Simulation summary

According to r²SCAN, the (0001) surface of ScS (space group P63/mmc) (ending in half a plane of S over Sc) has an azimuthally averaged tensile surface stress of 0.9 N/m. According to r²SCAN, the (101) surface of Y2FeGa8 (space group P4/mmm) (ending in half a plane of Ga over Ga and Y) has an azimuthally averaged tensile surface stress of 1.4 N/m. According to r²SCAN, a (131)-oriented surface of orthorhombic vanadium chromium boride (VCrB3) (space group Cmcm) (top layer B, then CrB2) has an azimuthally averaged tensile surface stress of 4.1 N/m. According to r²SCAN, a (001)-oriented surface of orthorhombic PtZn2Al6 intermetallic (space group Immm) (top layer ZnAl2, then PtAl2) has an azimuthally averaged tensile surface stress of 1.0 N/m. According to r²SCAN, a (0001)-oriented surface of hexagonal zirconium oxide (Zr3O) (space group P6_322) (top layer half a plane of O, then 3 Zr) has an azimuthally averaged tensile surface stress of 0.8 N/m. According to r²SCAN, a (110)-oriented surface of tetragonal PtCu4 intermetallic (space group I4/m) (top layer Cu, then Cu and Pt) has an azimuthally averaged tensile surface stress of 1.2 N/m. At the r²SCAN level, a (10-11)-oriented surface of hexagonal PuGa2 intermetallic (space group P6/mmm) (top layer Ga, then Pu) shows an azimuthally averaged tensile surface stress of 1.0 N/m. At the r²SCAN level, the (10-10) surface of Ba3CaBi2O9 (space group P-3m1) (ending in half a plane of O over BaBiO, 2 O and BaCaO) shows an azimuthally averaged tensile surface stress of -0.2 N/m. According to r²SCAN, a (010)-oriented surface of orthorhombic chromium iridium boride (Cr2IrB2) (space group Pnnm) (top layer B, then Ir) has an azimuthally averaged tensile surface stress of 2.2 N/m. At the r²SCAN level, a (103)-oriented surface of tetragonal neodymium nickel silicide (NdNi2Si2) (space group I4/mmm) (top layer Ni, then Si) shows an azimuthally averaged tensile surface stress of 0.4 N/m. At the r²SCAN level, a (10-14)-oriented surface of hexagonal tungsten nickel phosphide (WNiP2) (space group P6_3/mmc) (top layer P, then P and W2Ni2) shows an azimuthally averaged tensile surface stress of 4.1 N/m. According to r²SCAN, the (20-1) surface of Sr2Cu2S3 (space group C2/m) (ending in Cu over S) has an azimuthally averaged tensile surface stress of -0.1 N/m. At the r²SCAN level, a (001)-oriented surface of monoclinic Fe2Ca2Ge2C (space group C2/m) (top layer CaGe, then Fe) shows an azimuthally averaged tensile surface stress of 0.6 N/m. At the r²SCAN level, a (100)-oriented surface of orthorhombic manganese cobalt phosphide (MnCoP) (space group Pnma) (top layer Mn, then Co) shows an azimuthally averaged tensile surface stress of -2.6 N/m. According to r²SCAN, a (014)-oriented surface of monoclinic Ti4Ge3Si (space group P2_1/m) (top layer Ti4Ge3Si, then Ti4Ge3Si) has an azimuthally averaged tensile surface stress of 2.5 N/m. At the r²SCAN level, a (0001)-oriented surface of rhombohedral calcium platinum oxide (Ca2Pt3O8) (space group R-3m) (top layer Ca, then 3 O) shows an azimuthally averaged tensile surface stress of -0.8 N/m.